Calculated properties

[vdW-DF2] W(NtBu)2(NMe2)2 adsorbed on bare Ta(110), coverage 0.81 per nm², reacted: split into WC10H24N3 (on Ta), C2H4N (on Ta) and 2 × H (on Ta), 1 W-N and 2 C-H bonds opened (remark: the same calculation in r2SCAN+rVV10 missed its lab check; other products may be lower): adsorption energy of the reacted state relative to the gas-phase molecule (negative if exothermic) = -4.88 eV
[DFT-r2SCAN] baddeleyite (zirconium(IV) oxide), arsenic substituting for oxygen (As_O), on the O site with 3 Zr neighbours at a mean 2.09 Å, net spin 1 μB at charge 0 and 0 μB at charge -1 (remark: it has rearranged away from the named sites; one charge is never the lowest (negative U); the host also self-traps holes; such barriers missed their lab check, and real ones can be far lower): non-radiative hole-capture barrier by Marcus theory, starting from charge state -1 = 0.99 eV
[r2SCAN on HSE06 geometries] bixbyite diindium trioxide, defect pair of hafnium substituting for indium and magnesium substituting for indium (Hf_In–Mg_In), charge +1, spin 1/2, on the In site with 6 O at a mean 2.18 Å and the In site with 6 O at a mean 2.19 Å, about C1 symmetry, nucleus: In with 6 O at 2.12 to 2.29 Å, 2.29 Å from the atom with the most spin: ¹¹⁵In nuclear quadrupole coupling constant = 166 MHz, spin density integrated over the atom's Voronoi cell = -0.005 electrons
[r2SCAN+rVV10] alpha-cristobalite SiO₂ (101) surface carrying 4.9 × 10¹⁴ single silanols/cm², band of the symmetric C-H stretch of CH3 bonded to Si (3 modes per cell) at the reacting site before the step O-SiMe3* + ZrCp(NMe2)3 → O-Zr(C5H5)(NMe2)2* + SiMe3(NMe2) (earlier: SiMe3(NMe2) binds at O-H and loses NMe2 as HNMe2), 1.6 nm² cell: mean bond length ⟨r⟩ of the stretching bonds = 1.095 Å, Cartesian force constant of the bonded pair projected onto the bond axis = 30.0 eV/Å²